PBE0-D3(BJ)/SMD//B3LYP-D4 run on hydrolytic Zr–N bond cleavage with H3O⁺ in acidic aqueous solution (oxidised zirconium nitride surface modelled as a ZrF3-NH2 cluster), hydrolytic pathway, 1 M etchant, 3 added explicit waters (remark: this method missed its lab check; the change with temperature is unreliable; the metal has fewer neighbors than in many solids, so may react far more easily than its film; the metal may hold too few waters; ωB97M-V's barriers on metals are below measured ones) finished: log10 of the pseudo-first-order Eyring rate constant per bond in s⁻¹ at 80 °C and 1 mol/L etchant = 5.3, log10 of the pseudo-first-order Eyring rate constant per bond in s⁻¹ at 160 °C and 1 mol/L etchant = 6.8
ωB97M-V/C-PCM//B3LYP-D4 run on Si–O bond-breaking reaction of the OH⁻ anion with the gallium silicate cluster SiF3-OGa(OH)2(H2O) in water, 1 M etchant, 3 more waters treated explicitly, associative channel (remark: this method missed its lab check; the change with temperature is unreliable; the vibrations don't confirm a saddle; the metal has fewer neighbors than in many solids, so may react far more easily than its film; the metal may hold too few waters; forms with a further bridge, which can be much lower, were left out) finished: log10 of the pseudo-first-order Eyring rate constant per bond in s⁻¹ at 80 °C and 1 mol/L etchant = 7.9
r2SCAN-D4/SMD//B3LYP-D4 run on H2O2-induced Si–Ge bond oxidation with F⁻ participation in aqueous medium for a cluster mimicking SiGe (Si(OH)3-GeH3), 3 extra explicit H2O, preassociated etchant at 1 mol/L, multistep oxidation (remark: this method missed its lab check; the change with temperature is unreliable; ωB97M-V's barriers for Ge and SiGe are far above those from measured etch rates) finished: log10 of the reaction rate per bond in 1/s from the Eyring equation at 80 °C with the preassociated etchant complex at 1 M = 7.1
ωB97M-V/C-PCM//B3LYP-D4 run on reaction of the HF2⁻ anion with ZrF3–OZr(OH)3 (model compound for ZrO2) that cleaves the Zr–O linkage in water, 3 extra explicit H2O, [etchant] = 1 M, incoming ligand coordinates to the metal first (remark: this method missed its lab check; the change with temperature is unreliable; the metal has fewer neighbors than in many solids, so may react far more easily than its film; the metal may hold too few waters; ωB97M-V's barriers on metals are below measured ones; forms with a further bridge, which can be much lower, were left out) finished: log10 of the pseudo-first-order Eyring rate constant per bond in s⁻¹ at 80 °C and 1 mol/L etchant = 5.9
ωB97M-V/C-PCM//B3LYP-D4 run on aqueous cleavage of the Si-Si bond of SiH(OSiH3)2-SiH3 (a cluster model of silicon's native oxide) by water (helped by NH3), 1 M etchant, 3 more waters treated explicitly, associative channel (remark: this method missed its lab check; the change with temperature is unreliable) finished: log10 of the pseudo-first-order Eyring rate constant per bond in s⁻¹ at 80 °C and 1 mol/L etchant = 2.8
LC-ωPBE-D3(BJ)/SMD//B3LYP-D4 run on aqueous cleavage of the Si-Cl bond of Si(SiH3)3-Cl (a cluster model of silicon after a halogen's etch) by HO2⁻ (keeping its O-O bond), 1 M etchant, 3 more waters treated explicitly, associative channel (remark: this method missed its lab check; the change with temperature is unreliable; rough, as its top isn't a saddle) finished: log10 of the pseudo-first-order Eyring rate constant per bond in s⁻¹ at 80 °C and 1 mol/L etchant = 8.8
ωB97M-V/C-PCM//B3LYP-D4 run on aqueous-phase hydrolysis of the Ge-O linkage by water in the Ge(SiH3)3-OH cluster representing SiGe, direct mechanism in pure water, no adduct, 3 extra explicit H2O (remark: this method missed its lab check; the change with temperature is unreliable) finished: log10 of the Eyring rate constant per bond (s⁻¹) in pure water at 80 °C = -4.7, log10 of the Eyring rate constant per bond (s⁻¹) in pure water at 160 °C = -3.0
PBE0-D3(BJ)/SMD//B3LYP-D4 run on aqueous cleavage of the Si-Sb bond of SiH2(OH)-SbH2 (a cluster model of antimony-doped silicon) by HF2⁻ with NH4⁺, with 3 extra water molecules treated explicitly, 1 mol L⁻¹ preassembled etchant, via an associative pathway (remark: this method missed its lab check; the change with temperature is unreliable) finished: log10 of the reaction rate per bond in 1/s from the Eyring equation at 80 °C with the preassociated etchant complex at 1 M = 4.0
PBE0-D3(BJ)/SMD//B3LYP-D4 run on aqueous cleavage of the Si-As bond of SiF3-AsH2 (a cluster model of arsenic-doped silicon) by HF, 1 M etchant, 3 more waters treated explicitly, associative channel (remark: this method missed its lab check; the change with temperature is unreliable) finished: log10 of the pseudo-first-order Eyring rate constant per bond in s⁻¹ at 80 °C and 1 mol/L etchant = 4.0
PBE0-D3(BJ)/SMD//B3LYP-D4 run on wet-etch step in which aqueous OH⁻ cleaves SiH(OH)2-H at the Si-H bond, 1 M etchant, 3 more waters treated explicitly, associative channel (remark: this method missed its lab check; the change with temperature is unreliable) finished: log10 of the pseudo-first-order Eyring rate constant per bond in s⁻¹ at 80 °C and 1 mol/L etchant = 5.1
r2SCAN-D4/SMD//B3LYP-D4 run on the aqueous cleavage of the W-O bond of WO2(OH)-OWO2OH (a cluster model of WO3) by H3PO4, no further explicit waters, etchant at 1 mol/L, a path on which the metal first binds the new group (remark: this method missed its lab check; the change with temperature is unreliable; rough, as its top isn't a saddle; the metal has fewer neighbors than in many solids, so may react far more easily than its film; the metal may hold too few waters; ωB97M-V's barriers on metals are below measured ones; forms with a further bridge, which can be much lower, were left out) finished: log10 of the pseudo-first-order Eyring rate constant per bond in s⁻¹ at 80 °C and 1 mol/L etchant = 8.4, log10 of the pseudo-first-order Eyring rate constant per bond in s⁻¹ at 160 °C and 1 mol/L etchant = 9.0
ωB97M-V/C-PCM//B3LYP-D4 run on the aqueous cleavage of the Si-H bond of SiH(SiH3)(OH)-H (a cluster model of silicon) by water, 3 further explicit waters, in pure water, associative path (remark: this method missed its lab check; the change with temperature is unreliable) finished: log10 of the Eyring rate constant per bond (s⁻¹) in pure water at 80 °C = -4.5, log10 of the Eyring rate constant per bond (s⁻¹) in pure water at 160 °C = -2.9
r2SCAN-D4/SMD//B3LYP-D4 run on aqueous etching reaction in which HF acts with H3PO4 to split the Si–N bond of Si(NH2)F2-NHSiH3 (a model cluster for Si3N4), with 3 extra water molecules treated explicitly, 1 mol L⁻¹ preassembled etchant, via an associative pathway (remark: this method missed its lab check; the change with temperature is unreliable; probably overstates the barrier, as another protonated group would leave first; ωB97M-V's Si-N barriers are far below those from measured etch rates) finished: log10 of the reaction rate per bond in 1/s from the Eyring equation at 80 °C with the preassociated etchant complex at 1 M = 0.9, log10 of the reaction rate per bond in 1/s from the Eyring equation at 160 °C with the preassociated etchant complex at 1 M = 3.2
PBE0-D3(BJ)/SMD//B3LYP-D4 run on aqueous cleavage of the Sn-O bond of Sn(OH)3-OGa(OH)2(H2O) (a cluster model of an oxide of In, Ga, Zn or Sn, such as IGZO or ITO) by acid hydrolysis with H3O⁺, hydrolytic pathway, 1 M etchant, 3 added explicit waters (remark: this method missed its lab check; the change with temperature is unreliable; the metal has fewer neighbors than in many solids, so may react far more easily than its film; the metal may hold too few waters; ωB97M-V's barriers on metals are below measured ones; forms with a further bridge, which can be much lower, were left out) finished: log10 of the pseudo-first-order Eyring rate constant per bond in s⁻¹ at 80 °C and 1 mol/L etchant = 6.0, log10 of the pseudo-first-order Eyring rate constant per bond in s⁻¹ at 160 °C and 1 mol/L etchant = 7.1
ωB97M-V/C-PCM//B3LYP-D4 run on aqueous H2O2 with F⁻ oxidizing the Ge-Ge bond of the germanium model cluster GeH(GeH3)(OH)-GeH3, 3 additional explicit water molecules, 1 M preassociated etchant, single-step oxidation (remark: this method missed its lab check; the change with temperature is unreliable; ωB97M-V's barriers for Ge and SiGe are far above those from measured etch rates) finished: log10 of the reaction rate per bond in 1/s from the Eyring equation at 80 °C with the preassociated etchant complex at 1 M = -9.6
ωB97M-V/SMD//B3LYP-D4 run on Ge–Si bond oxidation in Ge(SiH3)(OH)2-SiH3 (SiGe cluster model) by aqueous H2O2, 1 explicit waters beyond the reactants, c(etchant) = 1 mol/L, multistep oxidation (remark: this method missed its lab check; the change with temperature is unreliable; ωB97M-V's barriers for Ge and SiGe are far above those from measured etch rates) finished: log10 of the pseudo-first-order Eyring rate constant per bond in s⁻¹ at 80 °C and 1 mol/L etchant = -2.1
ωB97M-V/C-PCM//B3LYP-D4 run on Ge-Ge bond scission of the Ge model cluster GeH(GeH3)2-GeH3 by HF in the presence of H3O⁺ in water, explicit solvation +3 H2O, 1 M etchant, components pre-bound, dissociative mechanism (remark: this method missed its lab check; the change with temperature is unreliable; ωB97M-V's barriers for Ge and SiGe are far above those from measured etch rates) finished: log10 of the reaction rate per bond in 1/s from the Eyring equation at 80 °C with the preassociated etchant complex at 1 M = -18.3
LC-ωPBE-D3(BJ)/SMD//B3LYP-D4 run on aqueous cleavage of the Hf-O bond of Hf(OH)3-OZr(OH)3 (a cluster model of doped or mixed HfO2) by acid hydrolysis with H3O⁺, hydrolytic pathway, 1 M etchant, 3 added explicit waters (remark: this method missed its lab check; a lower path may exist; the metal has fewer neighbors than in many solids, so may react far more easily than its film; the metal may hold too few waters; ωB97M-V's barriers on metals are below measured ones; forms with a further bridge, which can be much lower, were left out) finished: log10 of the pseudo-first-order Eyring rate constant per bond in s⁻¹ at 25 °C and 1 mol/L etchant = 1.3
ωB97M-V/C-PCM//B3LYP-D4 run on aqueous-phase hydrolysis of the In-As linkage by water in the In(OH)2(H2O)-AsH2 cluster representing InAs, microsolvated by 3 additional waters, hydrolysis in pure water (remark: this method missed its lab check; the change with temperature is unreliable; the metal has fewer neighbors than in many solids, so may react far more easily than its film; the metal may hold too few waters; ωB97M-V's barriers on metals are below measured ones) finished: log10 of the Eyring rate constant per bond (s⁻¹) in pure water at 80 °C = -5.9
ωB97M-V/C-PCM//B3LYP-D4 run on Si-H oxidation in Si(SiH3)F2-H by H2O2 with F⁻ in water (Si cluster model), 3 extra explicit H2O, preassociated etchant at 1 mol/L, multistep oxidation (remark: this method missed its lab check; the change with temperature is unreliable) finished: log10 of the reaction rate per bond in 1/s from the Eyring equation at 80 °C with the preassociated etchant complex at 1 M = 1.0
r2SCAN-D4/SMD//B3LYP-D4 run on Si–Sn bond oxidation in SiH2(OH)-SnH3 (SiGeSn cluster model) by aqueous H2O2, 1 M etchant, +3 explicit H2O, multi-step oxidation (remark: this method missed its lab check; the change with temperature is unreliable) finished: log10 of the pseudo-first-order Eyring rate constant per bond in s⁻¹ at 80 °C and 1 mol/L etchant = 2.9
r2SCAN-D4/SMD//B3LYP-D4 run on aqueous cleavage of the Si-O bond of Si(OH)3-OAs(OH)2 (a cluster model of arsenic-doped oxide) by water (helped by NH3), 1 M etchant, 3 more waters treated explicitly, associative channel (remark: this method missed its lab check; the change with temperature is unreliable) finished: log10 of the pseudo-first-order Eyring rate constant per bond in s⁻¹ at 80 °C and 1 mol/L etchant = 4.6
ωB97M-V/SMD//B3LYP-D4 run on acid hydrolysis of the In–O bond in the In2O3 cluster model InF2(H2O)-OIn(OH)2(H2O) by aqueous H3O⁺, hydrolytic pathway, 1 M etchant, 3 added explicit waters (remark: this method missed its lab check; the change with temperature is unreliable; the metal has fewer neighbors than in many solids, so may react far more easily than its film; the metal may hold too few waters; ωB97M-V's barriers on metals are below measured ones; forms with a further bridge, which can be much lower, were left out) finished: log10 of the pseudo-first-order Eyring rate constant per bond in s⁻¹ at 80 °C and 1 mol/L etchant = 5.4, log10 of the pseudo-first-order Eyring rate constant per bond in s⁻¹ at 160 °C and 1 mol/L etchant = 6.6
r2SCAN-D4/SMD//B3LYP-D4 run on the aqueous cleavage of the Si-O bond of SiF3-OSi(OH)3 (a cluster model of SiO2) by acid hydrolysis with H3O⁺, 6 further explicit waters, etchant at 1 mol/L, associative path (remark: this method missed its lab check; the change with temperature is unreliable; probably too high, as the hydronium must stay beside the bond) finished: log10 of the pseudo-first-order Eyring rate constant per bond in s⁻¹ at 80 °C and 1 mol/L etchant = 5.6, log10 of the pseudo-first-order Eyring rate constant per bond in s⁻¹ at 160 °C and 1 mol/L etchant = 4.9